Simulation summary

aqueous conversion of [La(HSO4)(H2O)7]²⁺ (square antiprismatic, singlet, ligand bound by 1 sulfuryl O, protonated at sulfuryl O) to [La(HSO4)(H2O)8]²⁺ (capped square antiprismatic, singlet, ligand bound by 1 sulfuryl O, protonated at sulfuryl O), balanced by liquid water; ligand, in any protonation state: sulfate / ωB97M-V/SMD//B3LYP-D4 with 12 explicit outer waters and a learned potential's vibrations (remark: not checked against measurements; unsure by about 10 kJ/mol) / standard Gibbs free energy change at 25 °C: 3.0 kJ mol⁻¹
first intermediate in the aqueous cleavage of the Sn-O bond of Sn(OH)3-OIn(OH)2(H2O) (a cluster model of an oxide of In, Ga, Zn or Sn, such as IGZO or ITO) by HF with H3O⁺, 3 further explicit waters, etchant at 1 mol/L, its parts already together, a path on which the metal first binds the new group; at this point: with the bond whole and a new group other than water on the metal / ωB97M-V/SMD//B3LYP-D4 / Wiberg bond order (WBO) of the tin–oxygen bond to the leaving group: 0.39 / IAO-derived charge of the tin center: 1.98 e / IAO atomic charge on the departing O atom: -0.87 e / new-bond Sn–F Wiberg index: 0.43
hydroxylated m-HfO2(-111) with terminal and bridging OH coverages of 2.3 and 2.3 nm⁻², Cl atom (bonded to Hf of the surface) of intact adsorbed SOCl2, coverage = 0.76/nm2 / PBEsol ΔSCF on r2SCAN+rVV10 geometries (remark: not checked against measurements; partly dissociated, with a bond stretched by over 18%; at best metastable, as a reacted form is lower) / Cl 2p3/2 core-level shift (CLS) from the line of Cl bound to S in gas-phase SOCl2: -3.20 eV
hafnium zirconium oxide (HfZrO4) (space group Pc), complex of a tungsten dopant on a hafnium site and an oxygen self-interstitial, polar orthorhombic phase, Hf and Zr in alternate (001) planes, charge -2, spin 1, about C1 symmetry, nucleus: O with 1 W at 2.01 Å, 1 Zr at 2.11 Å and 1 Hf at 2.15 Å, 2.01 Å from the atom with the most spin / r2SCAN on HSE06 geometries / eQV_zz/h at the ¹⁷O nucleus: 2.94 MHz / Voronoi spin population of the atom: 0.070 electrons
magnesium on hafnium's site in a stack of monoclinic HfO2(010) sandwiched between Mo(110) electrodes, N = 9.4×10¹³ cm⁻², 2.8 Å from the electrode's outermost plane at interface 1, site with 1 Mo and 5 O bonds / LAK (remark: one site in one model; includes another atom's leaving its site) / electron transfer to the electrode from the defect (QTAIM/Bader), number of electrons: -0.73 / net Bader charge of the Mg atom: 1.72 e
amorphous gallium zinc oxide with an atomic Ga:Zn ratio of 5:1, O atom (bonded to 2 Ga and 1 Zn at 1.81 to 1.95 Å), defect-free quenched configuration #3 / r2SCAN with semicore states (remark: such values missed their lab check; a learned potential made the glass) / nuclear quadrupole coupling constant C_Q of ¹⁷O: 4.96 MHz
a-HfO2/a-InGaZn4O7 stack, O atom (bonded to 1 Ga at 1.96 Å and 3 Zn at 1.98 to 2.15 Å; 2.4 Å from the defect's centre; 4.3 Å into the amorphous InGaZn4O7 from the interface) at an O vacancy (charge 0; 2.0 Å into the amorphous InGaZn4O7 from the interface) in a stack / HSE06 ΔSCF (remark: atoms' shifts narrowly missed their lab check; one small model of the interface; includes a wider rearrangement of the stack; atoms move off their sites) / XPS binding-energy shift of O 1s from the same atom's defect-free value: 0.17 eV
β-Ga2O3, complex of an iron dopant on a gallium site and a zirconium dopant on a gallium site, charge +1, spin 5/2, on the Ga site with 6 O at a mean 2.00 Å and the Ga site with 6 O at a mean 2.00 Å, about C1 symmetry, nucleus: O with 3 Ga at 1.87 to 2.10 Å and 1 Fe at 2.05 Å, 2.05 Å from the atom with the most spin / r2SCAN on HSE06 geometries / eQV_zz/h at the ¹⁷O nucleus: -2.49 MHz / Voronoi spin population of the atom: 0.099 electrons
F⁻-induced Ge–O bond scission in the GeO2 model cluster Ge(OH)3-OGe(OH)3 in water, explicit solvation by 4 further H2O, 1 mol dm⁻³ etchant, by an associative mechanism / ωB97M-V/C-PCM//B3LYP-D4 (remark: this method missed its lab check) / relative Gibbs energy of the post-reaction complex (25 °C, separated reactants as zero): -14.8 kJ mol⁻¹
second intermediate in the aqueous cleavage of the Ta-N bond of TaO(OH)2-NHTaO(OH)2 (a cluster model of the oxidised surface of a nitride of Ta) by HO2⁻ (keeping its O-O bond), 3 further explicit waters, etchant at 1 mol/L, a path on which the metal first binds the new group; at this point: with the bond whole and a new group other than water on the metal / B3LYP-D4/C-PCM / distance between the central Ta and the leaving N: 2.239 Å
the gas-phase dissociative electron attachment e⁻ + SbH2(OSiMe3) → SbH(OSiMe3)⁻ + H / PBE0-D3(BJ)//ωB97X-D3(BJ) (remark: not checked against measurements) / thermochemical threshold at 0 K: 1.33 eV
nickel silicide (NiSi2) (space group Fm-3m), Ge solute, element-rich limits at μ_i = μ_i(pure element) or where a vacancy formation energy reaches zero, other compounds neglected / RPBE on r2SCAN geometries (remark: not checked against measurements) / Q_int (equilibrium, Ni-rich, from the most stable site): 4.92 eV / Q_int (equilibrium, Si-rich, from the most stable site): 4.45 eV